Computed values

Calculations on Al1 As1 Ga1 In2 P3 [No. 6] with PW91 (remark: doubtful: it includes the strain energy of another functional's geometry) yield a ΔE_mix vs. R3m In2Ga2P3As and R3m In2Al2P3As of 1.168 meV per atom.